First-principles data

LaRh (No. 63) by r²SCAN => net spin moment 0.0 Bohr magnetons per atom
Tl₂AlF₅ (No. 123) by r²SCAN => net spin moment 0.0 Bohr magnetons per atom